MgAg3Ga2 in #65; r2SCAN meta-GGA; field gradient Vzz (Mg) -0.71 ×10²¹ V/m²; field gradient's asymmetry (Mg) 0.04; quadrupole coupling size (Mg) 3.40 MHz; highest NQR line (Mg) 1.02 MHz; field gradient Vzz (Ga) 1.32 ×10²¹ V/m²; field gradient's asymmetry (Ga) 0.11
TiRhPdSn in #119; r2SCAN meta-GGA; field gradient Vzz (Pd) 1.99 ×10²¹ V/m²; field gradient's asymmetry (Pd) 0.00; quadrupole coupling size (Pd) 31.7 MHz; highest NQR line (Pd) 9.52 MHz; field gradient Vzz (Sn) 6.64 ×10²¹ V/m²; field gradient's asymmetry (Sn) 0.00